{"formula": "wurtzite gallium nitride", "case": "Tc substitutional on Ga, charge +1, spin 1/2, about Cs symmetry, nucleus: Ga with 4 N at 1.93 to 1.97 Å, 3.26 Å from the atom with the most spin, mean of 2 alike", "xc": "r²SCAN on HSE06 geometries", "quadrupole coupling eQVzz/h of ⁶⁹Ga [MHz]": 11.4, "net spin on the atom (in its Voronoi cell) [electrons]": 0.002}